At the ωB97X-D3(BJ) level, the transition state for the gas-phase protolysis reaction Si(NH2)(OCH3)3 + NH3 → Si(NH2)2(OCH3)2 + CH3OH (on the singlet potential energy surface) shows a magnitude of the imaginary vibrational frequency of 1126 cm⁻¹ and a Hirshfeld charge of the first reactant fragment of -0.17 e.
At the rev-vdW-DF2 level, the band of the bend of OH bonded to Ga (one mode per cell) at the reacting site after the step O-H* + Si(OEt)4 → O-Si(OEt)3* + EtOH on amorphous InGaZnO4 with a surface OH density of 6.9 nm⁻² (A_cell = 1.2 nm²) (remark: such values missed their lab check in r2SCAN+rVV10; one small patch, and a learned potential made the glass; the product may have lower forms) shows a harmonic wavenumber of 985 cm⁻¹.
According to harmonic transition-state theory on RPBE//rev-vdW-DF2, the reaction MoO2I2* + Al* → MoO2I* + AlI* on the Mo(111) surface (remark: a bond is so stretched that an adsorbate may be little more than its pieces; the barrier may be far too high, as the path may not begin at the reactant's lowest pose) has a log10(k_f/s⁻¹) at 200 °C, per site at unit coverages of 2.5, a log10(k_f/s⁻¹) at 300 °C, per site at unit coverages of 4.3 and a log10(k_f/s⁻¹) at 400 °C, per site at unit coverages of 5.5.
At the r2SCAN-D4/SMD//B3LYP-D4 level, the silicon nitride wet-etch step in which aqueous HF with acetic acid breaks the Si-N bond of the model cluster Si(NH2)2(OH)-NHSiH3 (microsolvated by 3 additional H2O, c(preassociated etchant) = 1 mol/L, competing associative path, not the lowest path found) (remark: this method missed its lab check; ωB97M-V's Si-N barriers are far below those from measured etch rates) shows an effective activation Gibbs energy at 25 °C (maximum rise above the lowest preceding minimum, reactants included) of 50.0 kJ/mol.
According to optB88-vdW on rev-vdW-DF2 geometries, an ordered monolayer of the sulfonic acid C4H10O3S (R-SO3H → RSO3* + ½ H2, R = butyl) on bare Ag(111) (4.63 molecules per nm², 1 per cell) (remark: not checked against measurements) has a per-molecule reaction energy ΔE_r (from the uncoated surface and gaseous reactant, ΔE_r < 0 favorable) of -1.34 eV.
According to HSE06, freestanding monolayer h-BN with Ru substituted at the B site (remark: depends on the cell's size; a hybrid suits the metal reservoir poorly; a lower bound, as the guest's own compounds aren't counted; not checked against measurements) has a formation energy of the neutral defect (B-rich, Ru from hcp Ru) of 7.29 eV and a formation energy of the neutral defect (N-rich, Ru from hcp Ru) of 4.62 eV.
According to rev-vdW-DF2, the surface reaction OCHC(C)CHO_ads → CHC(C)CHO_ads + O_ads on single-crystal Ir(100) has a carbon-oxygen distance in the activated complex (bond being broken) of 2.02 Å, a magnitude of the imaginary vibrational wavenumber at the saddle point, slab kept rigid of 366 cm⁻¹, a q_ads(TS), net Bader charge of -1.14 e and a ZPE correction to E_a,fwd of -0.14 eV.
At the binary-encounter-Bethe (BEB) theory on G0W0 levels//ωB97X-D3(BJ) level, gaseous SeMe(NHMe) (name: methyl(methylamido)selenium) (remark: not checked against measurements) shows a total electron-impact ionization cross section at 10 eV of 0.462 Å², a total electron-impact ionization cross section at 12 eV of 1.29 Å², a total electron-impact ionization cross section at 15 eV of 2.76 Å², a total electron-impact ionization cross section at 20 eV of 5.78 Å², a total electron-impact ionization cross section at 30 eV of 9.94 Å² and a total electron-impact ionization cross section at 50 eV of 13.1 Å².
According to r2SCAN+rVV10, the removal of one surface atom as SiCl(g) on 4H-SiC(0001) with one H on each top Si atom, after adsorbing 3.1 HCl per nm² (A = 0.98 nm² per surface cell) (remark: not checked against measurements; a rebuilt layer, which a real surface needn't reach; an upper bound; on the hexagonally stacked one of this polytype's two terraces) has an E_removal (easiest site found, any ligands from the surface) of 9.09 eV.
At the binary-encounter-Bethe (BEB) theory on Hartree-Fock orbitals with an ωB97M-V threshold level, gaseous SiFCl2I (name: dichlorofluoroiodosilane) (remark: this method missed its lab check) shows a maximum total EI cross section of 13.8 Å².
According to transition-state theory with Eckart tunneling on PBE0-D3(BJ)//ωB97X-D3(BJ), the gas-phase addition Nb((CH3)3CN)(N(CH3)2)3 + SiH2Cl2 -> Nb(SiH2ClNC(CH3)3)(N(CH3)2)3Cl (remark: not checked against measurements; a far lower saddle may exist; overstated, as the saddle lies below the reactants; may be far slower at low pressure) has a log10 of the high-pressure-limit rate constant (cm³ molecule⁻¹ s⁻¹) at 100 °C of -15.4, a log10 of the high-pressure-limit rate constant (cm³ molecule⁻¹ s⁻¹) at 200 °C of -15.6, a log10 of the high-pressure-limit rate constant (cm³ molecule⁻¹ s⁻¹) at 300 °C of -15.6 and a log10 of the high-pressure-limit rate constant (cm³ molecule⁻¹ s⁻¹) at 400 °C of -15.7.
According to one-shot HSE06 on r2SCAN+rVV10 orbitals and geometries, an isolated slab with 6 metal-atom layers built from bulk P21/c ZrO2 in the (001) orientation (p(2×1), clean surfaces, 1 Hf on Zr sites per 54 Å², dopants one cation layer below the surface) (remark: not checked against measurements) has a solution energy (taking up monoclinic HfO2 and giving off monoclinic ZrO2) of -0.003 eV per Hf.
According to ωB97M-V/SMD//B3LYP-D4 with no outer waters, aqueous [Mn(C3H2O4)(H2O)4]⁺ (octahedral, quintet, ligand bound by 2 carboxyl O; ligand, in any protonation state: malonate) has a Mn partial atomic charge (IAO) of 1.71 e, an IAO charge of malonate of -1.24 e, an average IAO charge per water ligand of 0.13 e, a partial charge on the most positive H atom from intrinsic atomic orbital analysis of 0.454 e and a spin population on Mn of 3.88.
At the r2SCAN level, a Ga atom (neighbours O at 1.82, 1.93 and 1.95 Å; nearest metal Ga at 2.87 Å; 1.9 Å from the defect) with the most spin in its sphere at an O vacancy holding one H (charge 0; as H on metal; the missing O was bonded to 1 Ga and 3 Zn; nearest metals Zn at 1.8 Å, Zn at 1.9 Å, Ga at 1.9 Å, Ga at 2.9 Å and Zn at 3.0 Å) in amorphous GaZnO_x (Ga/Zn = 1/1) (remark: not checked against measurements; a learned potential made the glass; it may ionize in a larger cell; this method's Ga and In couplings were 30 to 70% too small in two measured radicals; the isotropic part lacks core polarization; this form is never the stable one in HSE06) shows an a_iso for ⁶⁹Ga of 3676 MHz, a principal hyperfine parameter A_ii(⁶⁹Ga), smallest by absolute value of 3608 MHz, a principal value of A(⁶⁹Ga) with the second-largest magnitude of 3610 MHz and a ⁶⁹Ga hyperfine coupling A_zz (largest-magnitude principal value) of 3809 MHz.
At the r2SCAN+rVV10 level, the etch step (*NH)2(*O)Si(OH) + HF(g) + H2O(g) → (*NH)2SiF(OH) + *OH + H2O(g) (HF breaking the Si-O back bond, with H2O as the proton's relay) on amorphous Si2N2O with 1.7 NH2, 3.4 OH and 3.4 NH per nm² (at the Si that starts bonded to O at 1.62, O at 1.66, N at 1.70 and N at 1.73 Å, whose 1.66 Å bond breaks, 1.18 nm² cell) (remark: one patch of a glass that a learned potential made; one site of one small amorphous model; the surface is metastable, as it has a lower form) shows a barrier ZPE correction (referenced to the adsorbed initial state) of 0.00 eV, a zero-point vibrational energy (ZPVE) contribution to the transition state energy relative to isolated reactants of 0.13 eV and a zero-point contribution to the pre-reaction co-adsorption energy of the two molecules of 0.13 eV.
According to HSE06 ΔSCF on r2SCAN geometries, an O atom (neighbours Ga at 1.89 Å (which has 4 O), Ga at 1.92 Å (4 O), Ga at 1.94 Å (4 O)) in amorphous InGaO_x (In/Ga = 1/5) (sample 4, generated by quenching, no defect introduced) (remark: not checked against measurements; a learned potential made the glass) has an O 1s binding energy relative to the average for oxygen in the defect-free film of 0.98 eV.
At the PBEsol on HSE06 geometries level, Al on In's site next to Al on In's site in bixbyite In2O3 in Ia-3 (charge +1, spin 1/2, on the In site with 6 O at a mean 2.18 Å and the In site with 6 O at a mean 2.19 Å, about C1 symmetry) shows a total spin-up minus spin-down population of the Al atoms of -0.01 electrons, a total spin-up minus spin-down population of the In atoms of 0.00 electrons and a total spin-up minus spin-down population of the O atoms of 1.01 electrons.
According to r2SCAN, InSb:Se (F-43m, N_Se = 4.5×10²⁰ cm⁻³, 3.12% of Sb sites) (periodic dopant array, charge state q = 0, cell fixed to the undoped r2SCAN+rVV10 lattice, no SOC) (remark: not checked against measurements; the doped cell's gap is inverted) has an electron–dopant coupling strength (RMS matrix element × cell volume, Δk = 0.83 Å⁻¹, 0.74 eV from the CB edge) of 230 eV Å³.
According to r2SCAN+rVV10 with HSE06 band edges, Bi on Al's site in AlSb in F-43m (with the pure elements as reservoirs) (remark: not checked against measurements) has a formation energy (E_F = E_g/2) of 1.79 eV and a q minimizing the formation energy E_f(q) at E_F = E_g/2 above the VBM of 0.00 e.
At the DD-RSH-CAM level, Mg_Si in hafnon (hafnium(IV) silicate) (remark: this charge state isn't settled) shows a nearest-neighbour Mg–O distance, charge state +4 of 1.90 Å, a displacement of Mg from the lattice site in charge state +4 of 2.20 Å, a nearest-neighbour Mg–O distance, charge state +3 of 1.90 Å and a displacement of Mg from the lattice site in charge state +3 of 1.82 Å.
According to rev-vdW-DF2, Al(CH2CHCH2)/Ni2Al3(10-11) (Al-terminated) has a minimum Al-Al bond length between adsorbate and surface of 2.60 Å, a shortest C–Al bond length between adsorbate and surface of 2.04 Å, a longest C–H bond in the adsorbed species of 1.11 Å, a d_max(C-C) within the adsorbate of 1.54 Å and an Al–C bond distance in the adsorbate of 1.99 Å.
At the DD-PBE0 on HSE06 geometries level, the La_Zr–V_O center in zircon (ZrSiO4) (q = -2, S = 1/2, approximate Cs symmetry) shows a total spin-up minus spin-down population of the La atoms of 0.10 electrons, a total spin-up minus spin-down population of the O atoms of 0.22 electrons, a total spin-up minus spin-down population of the Si atoms of 0.12 electrons and a total spin-up minus spin-down population of the Zr atoms of 0.56 electrons.
According to r2SCAN on r2SCAN+rVV10 geometries, intact adsorbed Zr(OMe)4 on hydroxylated α-Al2O3(0001) (15.3 bridging OH/nm²) (0.73 nm⁻² coverage) has a change in vacuum level on adsorption (after minus before) of 0.59 eV.
According to ωB97X-D3(BJ), the transition state of the gas-phase protolysis NiCp(NO) + CH3OH → Ni(CH3O)(NO) + CpH (on the singlet potential energy surface) (remark: spin-contaminated) has a length of the Ni-C bond being cleaved of 2.20 Å, a Mayer bond order (MBO) of the Ni–C bond being broken of 0.67, a length of the H-O bond being cleaved of 1.37 Å, a Mayer bond order (MBO) of the H–O bond being broken of 0.27, a Ni-O distance (forming bond) of 1.88 Å and a MBO of the forming Ni–O bond of 0.58.
At the r2SCAN level, wurtzite GaN co-doped with Mg (8.33% of cation sites) and Si (8.33% of cation sites) ((0001) growth plane, +2% biaxial strain, one quasi-random Ga40Mg4Si4N48 simulation cell, free of domain walls) (remark: not checked against measurements) shows an e33 piezoelectric coefficient of 1.01 C/m², an e31 piezoelectric coefficient of -0.22 C/m², an e15 piezoelectric coefficient of -0.16 C/m² and an effective piezoelectric stress coefficient e31,f of a clamped film of -0.48 C/m².
At the PBEsol on HSE06 geometries level, Zr on Hf's site next to interstitial N in monoclinic HfO2 in P21/c (charge +2, spin 1/2, about C1 symmetry, nucleus: Hf with 7 O at 2.03 to 2.26 Å and 1 N at 2.93 Å, 2.93 Å from the atom with the most spin) (remark: the isotropic part lacks core polarization) shows an isotropic component of the ¹⁷⁷Hf hyperfine tensor of 26.2 MHz and a ¹⁷⁷Hf dipolar HFC A_dip (A∥ = A_iso + 2A_dip) of 2.03 MHz.
According to PBEsol on HSE06 geometries, the model's 2 O atoms bonded to three Al and one Zn in the amorphous Al2O3 in a stack of all-amorphous Al2O3-on-InGa3Zn2O8 stack (remark: atoms' shifts narrowly missed their lab check; one small model of the interface) has a mean initial-state ΔBE(O 1s) relative to the a-Al2O3 interior average of 0.66 eV, a lowest initial-state O 1s BE shift with respect to the average line position inside the a-Al2O3 of 0.62 eV and a maximum initial-state O 1s XPS chemical shift, measured from the mean peak position inside the amorphous Al2O3 of 0.70 eV.
At the r2SCAN on HSE06 geometries level, Y on Al's site next to a vacancy of N in wurtzite AlN in P63mc (charge +2, spin 1/2, about Cs symmetry, nucleus: Y with 4 N at 2.14 to 2.83 Å, part of the defect, 3.16 Å from the atom with the most spin) shows a spin density integrated over the atom's Voronoi cell of 0.203 electrons.
At the HSE06 ΔSCF on r2SCAN+rVV10 geometries level, a C atom (in C2H6In; bonded to 3 H and In; C-In 2.23 Å) of reacted InMe3 (split into C2H6In (on In and P) and CH3 (on P)) on bare InP(110) (coverage 0.68 per nm²) (remark: its lab check passed, but had no case like this; other products may be lower) shows a C 1s core-level binding energy (CLBE, from the surface's pre-adsorption vacuum level, aligned to one measured peak) of 288.18 eV.
According to binary-encounter-Bethe (BEB) theory on Hartree-Fock orbitals with an ωB97M-V threshold, gaseous CCl3I (name: trichloroiodomethane) (remark: this method missed its lab check) has a maximum total EI cross section of 15.7 Å².
According to LAK on r2SCAN geometries, a Ga atom (bonded to 4 O; 3.99 Å from the defect) at an O vacancy holding one H (charge +1; as H on metal; the missing O was bonded to 1 In, 2 Ga and 1 Zn; nearest metals Ga at 2.0 Å, Zn at 2.1 Å, In at 2.3 Å, Ga at 2.4 Å and Ga at 3.4 Å) in amorphous In-Ga-Zn-O (In:Ga:Zn = 2:3:1) (remark: such values missed their lab check; a learned potential made the glass; includes a lasting rearrangement of the glass) has a C_Q(⁷¹Ga) of 13.8 MHz.
At the rev-vdW-DF2 level, the reaction CH3CO* → CH2CO* + H* on Pt(111) (remark: this method missed its lab check) shows an intrinsic activation energy of the surface step, from the adsorbed reactant of 0.98 eV.